Simulation summary

- fourth transition state in the aqueous cleavage of the Si-N bond of Si(NHSiH3)(NH2)2-NH2 (a cluster model of silicon nitride) by two HF, 3 further explicit waters, etchant at 1 mol/L, its parts already together, associative path; at this point: H transfer: ωB97M-V/SMD//B3LYP-D4 Si-N Wiberg bond order (bond to the leaving group) 0.42, intrinsic atomic orbital charge on the central Si 1.77 e, intrinsic atomic orbital charge on the leaving N -0.75 e
- first transition state in the aqueous cleavage of the Si-N bond of Si(NHSiH3)F2-NHSiH3 (a cluster model of silicon nitride) by HO2⁻ (keeping its O-O bond), 3 further explicit waters, etchant at 1 mol/L, associative path; at this point: Si-O forms: ωB97M-V/SMD//B3LYP-D4 Si-N Wiberg bond order (bond to the leaving group) 0.82, intrinsic atomic orbital charge on the central Si 1.93 e, intrinsic atomic orbital charge on the leaving N -1.20 e, Si-O Wiberg bond order (forming bond) 0.08
- the second intermediate in the aqueous cleavage of the Si-N bond of Si(NHSiH3)(OH)2-NHSiH3 (a cluster model of silicon nitride) by two HF, 3 further explicit waters, etchant at 1 mol/L, its parts already together, associative path; at this point: adduct: ωB97M-V/SMD//B3LYP-D4 Si-N Wiberg bond order (bond to the leaving group) 0.43, intrinsic atomic orbital charge on the central Si 1.85 e, intrinsic atomic orbital charge on the leaving N -0.94 e, Si-F Wiberg bond order (new bond) 0.49
- third intermediate in the aqueous cleavage of the Si-N bond of Si(NH2)2(OH)-N(SiH3)2 (a cluster model of silicon nitride) by HF with HCl, 3 further explicit waters, etchant at 1 mol/L, its parts already together, associative path; at this point: adduct: ωB97M-V/SMD//B3LYP-D4 Si-N Wiberg bond order (bond to the leaving group) 0.63, intrinsic atomic orbital charge on the central Si 1.79 e, intrinsic atomic orbital charge on the leaving N -1.33 e, Si-F Wiberg bond order (new bond) 0.49
- second transition state in the aqueous cleavage of the Si-N bond of Si(OSiH3)(NH2)2-NHSiH3 (a cluster model of silicon oxynitride) by H2F3⁻, 3 further explicit waters, etchant at 1 mol/L, associative path; at this point: H transfer: ωB97M-V/SMD//B3LYP-D4 Si-N Wiberg bond order (bond to the leaving group) 0.80, intrinsic atomic orbital charge on the central Si 1.81 e, intrinsic atomic orbital charge on the leaving N -1.18 e
- the third transition state in the aqueous cleavage of the Si-N bond of Si(OSiH3)(NH2)2-NHSiH3 (a cluster model of silicon oxynitride) by H2PO4⁻, 3 further explicit waters, etchant at 1 mol/L, associative path; at this point: Si-N breaks: ωB97M-V/SMD//B3LYP-D4 Si-N Wiberg bond order (bond to the leaving group) 0.08, intrinsic atomic orbital charge on the central Si 1.85 e, intrinsic atomic orbital charge on the leaving N -1.02 e
- second intermediate in the cleavage of the Si–N bond of the SiCN cluster model SiF3-NHCH3 by HF2⁻ in aqueous solution, 3 further explicit waters, etchant at 1 mol/L, associative path; at this point: adduct: ωB97M-V/SMD//B3LYP-D4 Si-N Wiberg bond order (bond to the leaving group) 0.48, intrinsic atomic orbital charge on the central Si 2.07 e, intrinsic atomic orbital charge on the leaving N -0.65 e
- second intermediate in the aqueous cleavage of the Si-N bond of Si(NH2)(OH)2-NHSiH3 (a cluster model of silicon nitride) by two HF, 3 further explicit waters, etchant at 1 mol/L, its parts already together, associative path; at this point: adduct: ωB97M-V/SMD//B3LYP-D4 Si-N Wiberg bond order (bond to the leaving group) 0.45, intrinsic atomic orbital charge on the central Si 1.89 e, intrinsic atomic orbital charge on the leaving N -0.94 e, Si-F Wiberg bond order (new bond) 0.56
- the intermediate in the aqueous cleavage of the Si-N bond of Si(OSi(OH)3)(OH)2-NHSiH3 (a cluster model of nitride with silica on it) by HF with H3PO4, 3 further explicit waters, etchant at 1 mol/L, its parts already together, associative path; at this point: adduct: ωB97M-V/SMD//B3LYP-D4 Si-N Wiberg bond order (bond to the leaving group) 0.39, intrinsic atomic orbital charge on the central Si 1.91 e, intrinsic atomic orbital charge on the leaving N -0.95 e, Si-F Wiberg bond order (new bond) 0.52
- TS2 for Si–N cleavage in SiF3-N(CH3)SiH3 (SiCN cluster model) by F⁻ in water, 3 further explicit waters, etchant at 1 mol/L, associative path; at this point: Si-O forms: ωB97M-V/SMD//B3LYP-D4 Si-N Wiberg bond order (bond to the leaving group) 0.70, intrinsic atomic orbital charge on the central Si 1.96 e, intrinsic atomic orbital charge on the leaving N -1.02 e, Si-O Wiberg bond order (forming bond) 0.12